Calculated properties

r2SCAN meta-GGA predicts that a single interstitial Sb atom in a-Ta50Si20N30 (atom relaxed after insertion at the largest voids, unweighted mean over sites) (remark: a learned potential made the glass) has a Sb Bader charge in the transition state for the lowest-barrier migration hop of -0.55 e, a Bader volume of Sb at the transition state of the easiest hop of 25.0 Å^3, a magnetic moment of Sb at the easiest hop's saddle of 0 μB and a NN distance of Sb (saddle point, lowest-barrier hop) of 2.64 Å.

r2SCAN meta-GGA predicts that a freestanding NW (wire axis ∥ [2-1-10], D = 0.64 nm) of Re (rhenium) in P63/mmc (6 atoms per unit cell) (remark: this method missed its lab check on elements' work functions) has a work function of 4.28 eV.

HSE06 hybrid DFT predicts that defect complex of an oxygen vacancy and an added hydrogen atom near the a-La2O3/a-SiO2 heterointerface (6.0 Å into the a-SiO2 from interface 1) (remark: one site in one model; shallow levels aren't counted; the passivant doesn't stay bonded at the defect; includes a wider rearrangement of the stack; its depth differs with its charge) has a preferred charge state for a Fermi level at the valence band top of amorphous La2O3 of 3 e and a q(E_F = E_CBM), a-La2O3 of -1 e.

r²SCAN ΔSCF on r²SCAN+rVV10 geometries gives a surface Ta atom (bonded to H and 5 N; 0.6 Å below the adsorbate-free surface's top heavy atom; one of 3 alike) beside intact adsorbed Si2H6 on distorted cubic TaN(100) without adsorbates (coverage = 0.65/nm2) (remark: its lab check passed, but had no case like this; the thin slab distorts; the surface is metastable, as it has a lower form; the slab is probably too thin, so it may be 0.4 eV off; its calibration, in a metal, may not carry over; at best metastable, as a reacted form is lower) a Ta 4f7/2 core-level binding energy (CLBE, Fermi-level reference, aligned to one measured peak) of 23.79 eV.

HSE06-D3(BJ) predicts that the band of the symmetric Si-O stretch of OH bonded to Si (mixed with the Si-O stretch of OH bonded to Si; one mode per cell) on amorphous SiO2 with 4.1 OH per nm² (1.5 nm² cell) (remark: not checked against measurements; one small patch, and a learned potential made the glass) has an IR intensity per cell with the field normal to the surface of 27 km/mol.

r2SCAN meta-GGA predicts that a Ga atom (bonded to 4 O; 3.51 Å from the defect) at interstitial H (charge -1; as H on metal; nearest metals Zn at 1.6 Å, Zn at 1.7 Å, Zn at 2.8 Å, Ga at 3.0 Å and Zn at 3.1 Å) in amorphous Ga-Zn oxide (Ga:Zn = 2:1) (remark: not checked against measurements; a learned potential made the glass; usually not the lowest form at this charge; without the cell's charged background, about 0.2 eV higher per unit of positive charge; with the core hole its sign may differ) has an initial-state ΔBE(Ga 1s) vs. the Ga mean in the defect-free film of 0.06 eV and a Ga 1s binding energy shift without final-state effects, relative to the same atom in the absence of the defect of 0.02 eV.

r²SCAN ΔSCF on r²SCAN+rVV10 geometries predicts that an F atom (bonded to Si, and to Ti of the surface) of intact adsorbed SiF2 on clean (001) face of TiSi2 in the C54 structure (coverage = 0.64/nm2) (remark: its lab check passed, but had no case like this; the thin slab distorts; the surface is metastable, as it has a lower form; a bond of the surface opens) has a F 1s core-level binding energy (CLBE, Fermi-level reference, aligned to one measured peak) of 686.03 eV.

vdW-DF2 gives SiMe3Cl adsorbed on bare IrO2(110) (coverage 0.83 per nm², intact) (remark: the same calculation in r2SCAN+rVV10 missed its lab check; the thin slab distorts; at best metastable, as a reacted form is lower in r2SCAN+rVV10) an adsorption energy, defined as E(adsorbate/surface) − E(surface) − E(free adsorbate) of -1.39 eV.

LC-ωPBE-D3(BJ)/SMD//B3LYP-D4 predicts that the aqueous cleavage of the Si-O bond of Si(OH)3-OSi(CH3)3 (a cluster model of a silylated oxide or low-k film) by water (3 further explicit waters, in pure water, associative path) (remark: this method missed its lab check) has a ΔG(separated reactants → reactant complex) at 25 °C of 11.7 kJ/mol, a relative Gibbs energy of intermediate 1 (adduct, 25 °C, separated reactants = 0) of 98.4 kJ/mol, a relative free energy at 25 °C of the adduct formed as the second intermediate, with the sum of the isolated reactants set to zero of 80.8 kJ/mol and a G(product complex) − G(separated reactants) at 25 °C of 27.3 kJ/mol.

rev-vdW-DF2 predicts that the F/Pd(111) penetration TS (θ_F = 10.1 nm⁻² (6 atoms/cell), least-bound adatom between its lowest on-surface minimum and its lowest subsurface minimum at depth ≤ 2.15 Å, rest of the adlayer still adsorbed) (remark: the saddle leads to a state with a displaced host atom) has a max. host atom displacement (combined effect of all F in the cell) of 1.54 Å and a substrate deformation energy per supercell caused by all its F atoms of 2.09 eV.

r2SCAN meta-GGA gives the oxygen interstitial (O_i) in the vicinity of the Si(001)–SiO2 interface (structural model 3) (on the a-SiO2 side, 2.4 Å from interface 1, bonds to Si: 2 at charge 0, 2 at charge -2) (remark: one site in one model; the defect moves or rebonds away from this site; its depth differs with its charge; the same calculation in HSE06 missed its lab check) an effective U for charge state -1 of 0.70 eV.

ωB97M-V/SMD//B3LYP-D4 with 12 explicit outer waters and a learned potential's vibrations gives the aqueous conversion of [Ni(NH3)3(OH)(H2O)2]⁺ (octahedral, triplet) to [Ni(NH3)3(OH)]⁺ (square planar, singlet) (atom balance closed with H2O(liq)) (remark: not checked against measurements; unsure by about 10 kJ/mol) a ΔG°(25 °C) of 56.0 kJ/mol.

r2SCAN meta-GGA gives a hafnium–aluminum defect pair (Hf_{Zr}–Al_{Zr}) in m-zirconia (charge -1, atom: Al with 6 O at 1.86 to 2.13 Å, part of the defect) a ground-state Bader charge of Al of 2.52 e.

r²SCAN+rVV10 predicts that the band of the antisymmetric N-C stretch of CH3 bonded to N (mixed with the rock of CH3 bonded to N; the higher in wavenumber of 2 such; one mode per cell) at the reacting site after the step SiMe3(NMe2) → SiMe3* + NMe2* on bare Cu(111) (0.9 nm² cell) (remark: not checked against measurements; the product may have lower forms) has an IR intensity per cell with the field normal to the surface of 0.0 km/mol.

harmonic transition-state theory on RPBE//rev-vdW-DF2 gives the reaction Ru(chd)(CO)3* → Ru(CO)3* + chd* on Al-terminated RuAl(100) precovered with 4.3 C2H5 per nm² (1.61 nm² cell, chd: 1,3-cyclohexadiene) (remark: may be too fast, as any rise to the separated fragments isn't counted; the reactant is unbound in this method, so this means little) a log10 of the forward rate constant in s⁻¹ at 200 °C of -9.8, a log10 of the forward rate constant in s⁻¹ at 300 °C of -6.0 and a log10 of the forward rate constant in s⁻¹ at 400 °C of -3.2.

PBE0-D3(BJ) on r²SCAN+rVV10 geometries gives the reaction Si-O + CH3OH → Si-OCH3 + H-O of one molecule with one Si-O bond in organosilicate glass (SiCOH) with one methyl group to three Si (modelled as Si30C10O55H30) (at one 1.62 Å bond picked for a low transition state, with the attacked Si bonded to 4 O, and the leaving O to 2 Si at an angle of 122° to the bond) (remark: the same calculation in r2SCAN+rVV10 missed its lab check on reaction energies; the glass is a bond-switching model) a reaction energy ΔE referenced to the isolated molecule and the bare glass, negative if favorable of -0.27 eV.

PBEsol ΔSCF on HSE06 geometries predicts that an O atom (bonded to 1 Si at 1.64 Å and 2 Hf at 2.14 to 2.20 Å; 2.4 Å from the defect's centre; 0.6 Å into the amorphous SiO2 from the SiO2/HfO2 interface nearest the channel's upper face) at an O vacancy (charge 0; 1.5 Å into the amorphous HfO2 from the SiO2/HfO2 interface nearest the channel's upper face) in a stack of Si(110)/SiO2/HfO2 stack (remark: atoms' shifts narrowly missed their lab check; one small model of the interface) has a shift in the oxygen 1s binding energy from its average in the interior of the amorphous SiO2 on the channel's upper face in the structure without the defect of -0.20 eV, an initial-state part of the O 1s shift relative to the mean line inside the amorphous SiO2 on the channel's upper face without the defect of 0.50 eV and a screening contribution to the O 1s CLS vs. the mean line in defect-free amorphous SiO2 on the upper face of the channel of -0.70 eV.

PBEsol on HSE06 geometries gives Be on C's site next to N on C's site in C in Fd-3m (charge +1, spin 1, about C3v symmetry, nucleus: C with 4 C at 1.51 to 1.55 Å, 1.51 Å from the atom with the most spin, mean of 6 alike) an A_iso(¹³C) of -0.47 MHz, a dipolar ¹³C hyperfine coupling constant T (A∥ = a_iso + 2T) of 1.72 MHz and a Voronoi spin population of the atom of 0.027 electrons.

ωB97M-V with measured sublimation enthalpies and rev-vdW-DF2's formation energy of the solid gives the reaction MoO2Br2(g) + 3 SiCl4(g) + 8 H2(g) → MoSi2(s) + SiBr2(g) + 12 HCl(g) + 2 H2O(g) (remark: this method missed its lab check) a ΔH_r at 298 K of 6.69 eV.

HSE06 on r²SCAN geometries predicts that an In atom (with a share of the trapped electrons; neighbours O at 2.10, 2.14 and 2.30 Å; nearest metal Zn at 2.93 Å; 1.77 Å from the defect) at an O vacancy (charge 0; the missing O was bonded to 1 In and 3 Zn; nearest metals In at 1.8 Å, Zn at 1.9 Å, Zn at 2.1 Å, Zn at 2.7 Å and Zn at 3.7 Å) in amorphous 5:1:6 indium-gallium-zinc oxide (remark: such values missed their lab check, which had only other elements; a learned potential made the glass; the sign means little, as η is near 1) has a ¹¹⁵In quadrupolar coupling constant C_Q of -326 MHz and a quadrupolar asymmetry of 0.91.

ωB97M-V/SMD//B3LYP-D4 gives the aqueous cleavage of the Si-C bond of Si(OH)2F-CH2SiH3 (a cluster model of SiC or SiCO) by water (helped by NH3) (associative pathway, 3 additional explicit waters, etchant concentration 1 mol/L) (remark: this method missed its lab check) a maximum Gibbs energy rise from the reactants or any minimum to a later transition state at 25 °C of 127.7 kJ/mol, a base-10 logarithm of the per-bond Eyring rate in s⁻¹ at 25 °C and an etchant concentration of 1 mol L⁻¹ of -9.6 and a base-10 logarithm of the second-order rate constant per bond in L/(mol·s) from the Eyring equation at 25 °C and infinite dilution of -9.6.

r²SCAN+rVV10 predicts that a freestanding 6-cation-layer (100) slab cleaved from bulk C2/m β-Ga2O3 (indexed on a 12.2 × 3.0 × 5.8 Å cell, 2×1 cell, bare, doped with 2 N for O and 1 O vacancy per 35 Å² cell, dopants in the outermost cation layer) (remark: not checked against measurements; the k-mesh can miss a band edge) has an ionization energy of the surface near the dopants of 6.57 eV, an ionization energy (IE) on the side opposite the dopants of 5.80 eV, an EA (surface nearest the dopants) of 5.14 eV, a surface electron affinity on the side of the slab furthest from the dopant atoms of 4.36 eV and a calculated band-gap energy (counting any surface states) of 1.4 eV.

r2SCAN meta-GGA gives a vacancy–oxygen defect pair (v_{In}–O_{P}) in zinc-blende indium phosphide in F-43m (charge -2, C3v symmetry, local vibrational mode: the highest of 2, 2-fold degenerate) (remark: the cell may be too small) a proportion of the vibrational mode's kinetic energy localised on the oxygen of the defect of 0.92.

HSE06 hybrid DFT gives a titanium–carbon defect pair (Ti_{Si}–C_{Si}) in beta-silicon nitride in P63/m (overall spin moment 0 μB when the defect charge is -2, 1 μB when it is -3, metastable arrangement when it is -2) (remark: it has rearranged away from the named sites; such values missed their lab check) an energy released on relaxing charge state -2 from the equilibrium geometry of charge state -3 to its own of 0.70 eV, a Huang–Rhys factor in charge state -2, starting from the geometry of charge state -3 of 9.8, an effective mode energy in charge state -2, one-dimensional -2/-3 configuration coordinate of 60 meV, an energy released on relaxing charge state -3 from the equilibrium geometry of charge state -2 to its own of 0.71 eV, a Huang–Rhys factor in charge state -3, starting from the geometry of charge state -2 of 10 and an effective mode energy in charge state -3, one-dimensional -2/-3 configuration coordinate of 57 meV.